Simulation summary

With GGA-PBEsol, we obtain for Zr₂N (space group #141) a magnetization M of 0.0 μB per atom. Calculations on MoHg7As7P6 (space group R3) with r²SCAN yield a magnetization M of 0.0 μB per atom.